Mn4GaAl3 [Pmmm], neutral Al-on-Mn antisite defect (Al_Mn) (next to 6 Al, 2 Ga and 4 Mn), calculated in a cell of 32 atoms; PBEsol; density of states N(E) averaged over approximately EF ± 0.4 eV: 0.583 states/eV per atom; near-EF spin polarization: -35.64 %; total spin moment ms of the cell: 32.7 μB; maximum spin magnetic moment on a single atom: 2.375 μB
Cs2TaBr2I4 [C2/m], Ba at the Cs position (Ba_Cs), site fraction 1/8; r²SCAN; density of states N(E) averaged over approximately EF ± 0.4 eV: 0.733 states/eV per atom